Simulation summary

gas-phase dissociative electron attachment e⁻ + YCl2(NEtMe) → YCl2 + NEtMe⁻ by r2SCAN-D4//ωB97X-D3(BJ) (remark: not checked against measurements) → thermochemical threshold energy at 0 K 3.10 eV
the gas-phase dissociative electron attachment e⁻ + InH(OEt) → InH + OEt⁻ by r2SCAN-D4//ωB97X-D3(BJ) (remark: not checked against measurements) → thermochemical threshold energy at 0 K 0.37 eV
ionizing collision of an electron with a free VO(NH₂)₂ molecule producing V(NH₂)₂ + O⁺ + 2e by PBE0-D3(BJ)//ωB97X-D3(BJ) (remark: not checked against measurements) → thermochemical threshold energy at 0 K 20.19 eV
gas-phase dissociative electron attachment e⁻ + TeH(NMe2) → Te(NMe2)⁻ + H by r2SCAN-D4//ωB97X-D3(BJ) (remark: not checked against measurements) → thermochemical threshold energy at 0 K 0.89 eV
gas-phase dissociative electron attachment e⁻ + ZrCpCl → ZrCp + Cl⁻ by B2GP-PLYP-D3(BJ)//ωB97X-D3(BJ) (remark: not checked against measurements; a ground state's spin is unsure) → thermochemical threshold energy at 0 K 2.24 eV
gas-phase PH₂⁺ production via e⁻ + PH₂(NCO) → PH₂⁺ + NCO + 2e⁻ by r2SCAN-D4//ωB97X-D3(BJ) (remark: not checked against measurements) → thermochemical threshold energy at 0 K 13.55 eV
gas-phase dissociative electron attachment e⁻ + Zr(MeCp)Me(OMe) → ZrMe(OMe)⁻ + MeCp by r2SCAN-D4//ωB97X-D3(BJ) (remark: not checked against measurements) → thermochemical threshold energy at 0 K 3.87 eV
gas-phase dissociative electron attachment e⁻ + Ru(allyl)I → RuI⁻ + allyl by B2GP-PLYP-D3(BJ)//ωB97X-D3(BJ) (remark: not checked against measurements) → thermochemical threshold energy at 0 K 1.72 eV
gas-phase dissociative ionization e⁻ + Rh(Me-amd)(cod) → Rh(Me-amd) + cod⁺ + 2 e⁻, Me-amd: N,N'-dimethylacetamidinato, cod: 1,5-cyclooctadiene by ωB97M-V//ωB97X-D3(BJ) (remark: not checked against measurements; a ground state's spin is unsure) → thermochemical threshold energy at 0 K 12.08 eV
ion-pair dissociation of gaseous BS into B⁺ and S⁻ by electron impact by B2GP-PLYP-D3(BJ)//ωB97X-D3(BJ) (remark: not checked against measurements) → thermochemical threshold energy at 0 K 12.19 eV
the gas-phase dissociative ionization e⁻ + GeF3(OH) → GeF3⁺ + OH + 2 e⁻ by r2SCAN-D4//ωB97X-D3(BJ) (remark: not checked against measurements) → thermochemical threshold energy at 0 K 14.42 eV
gas-phase dissociative ionization e⁻ + SeMe(SH) → Se(SH)⁺ + CH3 + 2 e⁻ by B2GP-PLYP-D3(BJ)//ωB97X-D3(BJ) (remark: not checked against measurements; a ground state's spin is unsure) → thermochemical threshold energy at 0 K 11.34 eV